First-principles data

## monoclinic ZrO2 in P21/c, Tc on Zr's site, net spin 2 μB at charge -3 and 1 μB at charge -4, in a metastable form at charge -3
HSE06 results
remark: one charge is never the lowest (negative U); one vibration describes it poorly; such values missed their lab check
Huang–Rhys factor in charge state -3, starting from the geometry of charge state -4: 51
effective vibrational energy ħΩ of the charge -3 state along the -3/-4 configuration coordinate: 26 meV
Huang–Rhys factor in charge state -4, starting from the geometry of charge state -3: 22
effective vibrational energy ħΩ of the charge -4 state along the -3/-4 configuration coordinate: 29 meV

## w-aluminum nitride, Al-on-N antisite, net spin 0 μB at charge +4 and 1 μB at charge +3
DD-r2SCAN results
remark: the same atoms are lower as another defect; one charge is never the lowest (negative U); an unsure charge correction; one vibration describes it poorly; such values missed their lab check
Huang–Rhys factor in charge state +4, starting from the geometry of charge state +3: 43
effective vibrational energy ħΩ of the charge +4 state along the +4/+3 configuration coordinate: 32 meV
Huang–Rhys factor in charge state +3, starting from the geometry of charge state +4: 44
effective vibrational energy ħΩ of the charge +3 state along the +4/+3 configuration coordinate: 24 meV
luminescence band width at 0 K for capture of an electron by the defect with charge +4: 0.42 eV
emission bandwidth at 0 K for hole capture by a center of charge +3: 0.44 eV

## ZrSiO4 in I41/amd, N on O's site, net spin 0 μB at charge +5 and 1 μB at charge +4, in a metastable form at charge +4
DD-r2SCAN results
remark: it has rearranged away from the named sites; the same atoms are lower as another defect; a lower electronic state was found; an unsure charge correction; one vibration describes it poorly; such values missed their lab check
Huang–Rhys factor in charge state +5, starting from the geometry of charge state +4: 53
effective vibrational energy ħΩ of the charge +5 state along the +5/+4 configuration coordinate: 69 meV
Huang–Rhys factor in charge state +4, starting from the geometry of charge state +5: 6.9
effective vibrational energy ħΩ of the charge +4 state along the +5/+4 configuration coordinate: 63 meV
luminescence band width at 0 K for capture of an electron by the defect with charge +5: 0.41 eV

## monoclinic IGZO (InGaZnO₄) in P2/m, Hf-for-In substitution complexed with interstitial F, with its cations ordered, on the In site with 6 O neighbours at a mean 2.19 Å, net spin 0 μB at charge +2 and 1 μB at charge +1
r²SCAN results
remark: the same atoms are lower as another defect; a lower electronic state was found; one charge would lose its carrier to a band; one vibration describes it poorly; from an extrapolated curve; such values missed their lab check
Huang–Rhys factor in charge state +1, starting from the geometry of charge state +2: 110

## alpha-quartz silicon dioxide, Zr-for-Si substitution complexed with interstitial H, net spin 1 μB at charge 0 and 0 μB at charge -1, in a metastable form at charge -1
r²SCAN results
remark: one charge is never the lowest (negative U); one vibration describes it poorly; such values missed their lab check
Huang–Rhys factor in charge state 0, starting from the geometry of charge state -1: 58
effective vibrational energy ħΩ of the charge 0 state along the 0/-1 configuration coordinate: 46 meV
Huang–Rhys factor in charge state -1, starting from the geometry of charge state 0: 56
effective vibrational energy ħΩ of the charge -1 state along the 0/-1 configuration coordinate: 41 meV
emission bandwidth at 0 K for hole capture by a center of charge -1: 0.52 eV

## sapphire (aluminum oxide), interstitial W, net spin 0 μB at charge 0 and 1 μB at charge -1
DD-r2SCAN results
remark: a lower electronic state was found; one charge is never the lowest (negative U); one vibration describes it poorly; from an extrapolated curve; such values missed their lab check
Huang–Rhys factor in charge state -1, starting from the geometry of charge state 0: 52

## zincite (zinc(II) oxide), P-for-O substitution, net spin 0 μB at charge +3 and 1 μB at charge +2, in a metastable form at charge +3
HSE06 results
remark: the same atoms are lower as another defect; a lower electronic state was found; it has rearranged away from the named sites; one charge is never the lowest (negative U); one vibration describes it poorly; such values missed their lab check
Huang–Rhys factor in charge state +3, starting from the geometry of charge state +2: 58
effective vibrational energy ħΩ of the charge +3 state along the +3/+2 configuration coordinate: 42 meV
effective vibrational energy ħΩ of the charge +2 state along the +3/+2 configuration coordinate: 27 meV

## zinc-blende indium(III) phosphide, Na-for-In substitution, net spin 0 μB at charge 0 and 1 μB at charge -1
r²SCAN results
remark: the spin is unsure; one vibration describes it poorly; one charge would lose its carrier to a band; from an extrapolated curve; such values missed their lab check
Huang–Rhys factor in charge state 0, starting from the geometry of charge state -1: 11
Huang–Rhys factor in charge state -1, starting from the geometry of charge state 0: 74

## β-gallium(III) oxide, N-for-O substitution complexed with a Ga monovacancy, on the Ga site with 4 O neighbours at a mean 1.84 Å and the O site with 3 Ga neighbours at a mean 1.87 Å, net spin 1 μB at charge +1 and 2 μB at charge 0, in a metastable form at charge +1
r²SCAN results
remark: it has rearranged away from the named sites; the same atoms are lower as another defect; one charge is never the lowest (negative U); one vibration describes it poorly; such values missed their lab check
Huang–Rhys factor in charge state +1, starting from the geometry of charge state 0: 22
effective vibrational energy ħΩ of the charge +1 state along the +1/0 configuration coordinate: 78 meV
effective vibrational energy ħΩ of the charge 0 state along the +1/0 configuration coordinate: 46 meV

## α-gallium(III) nitride, F-for-N substitution complexed with interstitial H, net spin 0 μB at charge +3 and 1 μB at charge +2
r²SCAN results
remark: one charge is never the lowest (negative U); the pair isn't bound at some charges; one vibration describes it poorly; from an extrapolated curve; such values missed their lab check
Huang–Rhys factor in charge state +2, starting from the geometry of charge state +3: 31